Calculations on an O atom (bonded to 3 In; 3.26 Å from the defect) at an O vacancy holding one H (charge +1; as H on metal; the missing O was bonded to 4 In; nearest metals In at 2.2 Å, In at 2.3 Å, In at 2.5 Å, In at 2.5 Å and Ga at 3.5 Å) in reduced-density amorphous InGaZnO<sub>4</sub> (ρ = 5.53 g cm⁻³) with LAK on r²SCAN geometries (remark: such values missed their lab check; a learned potential made the glass) yield a ¹⁷O quadrupole coupling constant (C_Q) of 4.63 MHz.